At the TM level, the (110) face of NaO3 (sodium ozonide) [Imm2] (13.4 Å thick film) shows a work function of 4.32 eV.
According to PBEsol, MnFeB3(001) [Cmcm] (5.9 Å thick film) has a net magnetic moment of 0.65 μB/atom.